DFT results

## (210) orthorhombic Pd2Sn surface
r²SCAN results
E_surf: 1.1 J/m2

## orthorhombic TbCoO3
r2SCAN+rVV10, without spin-orbit coupling, over all directions results
me*: 1.68 m_0